With r²SCAN, we obtain for the (100) orthorhombic monostrontium ruthenate surface in Pnma (2 O termination above Sr) a magnetization integrated within the sphere around each topmost Ru atom of 1.06 μB.
Calculations on the (101) surface of β-TiFeH in Pmma (ending in half a plane of Ti2H over Fe) with r²SCAN yield a magnetization integrated within the sphere around each topmost Fe atom of 1.90 μB.
With r²SCAN, we obtain for the (113̄) monoclinic AgSbAsO₆ surface in C2/c (O termination above a half-occupied layer of Ag, AsO₂ and O) a magnetization integrated within the sphere around each topmost Ag atom of 0.01 μB.
With r²SCAN, we obtain for the (001) tetragonal GdCu₂Si₂ surface in I4/mmm (a half-occupied layer of Gd termination above Si) a magnetization integrated within the sphere around each topmost Gd atom of 7.10 μB.
With r2SCAN+U+rVV10, we obtain for the (111̄) triclinic CoPO₃F·3H₂O surface in P1̄ (2 O termination above 2 H) a magnetization integrated within the sphere around each topmost Co atom of 2.58 μB.
With r2SCAN+rVV10, we obtain for the (100) triclinic copper(II) hexafluoroantimonate surface in P1̄ (F termination above F) a magnetization integrated within the sphere around each topmost Cu atom of 0.79 μB.
Calculations on the (100) tetragonal copper manganese arsenide surface (a half-occupied layer of MnCuAs termination above MnCuAs) with r²SCAN yield a magnetization integrated within the sphere around each topmost Mn atom of 3.93 μB.
Calculations on the (110) β-cobalt monoaluminide surface (CoAl termination above CoAl) with r²SCAN yield a magnetization integrated within the sphere around each topmost Co atom of 1.28 μB.